Computed values

Compound; Symmetry; Theory; Crystallographic density Dx [g/cm3]; Energy above the lowest-energy combination of other phases [meV per atom]; Cohesive energy per atom [eV atom⁻¹]
monoclinic RbBa2(N3)5; P2/c; r2SCAN; 3.28; 46; 4.48